Within r²SCAN, Hg substituting for Ga (site 1 of 5) in Ga5AlP3As3 in P3m1 (1 in 15) is found to have a ΔE_sub of 1.9 eV.
monoclinic Ca2SSe3Sr4Te2 in C2/m was studied in r²SCAN (remark: doubtful), where its CBM effective mass equals 0.38 m_0.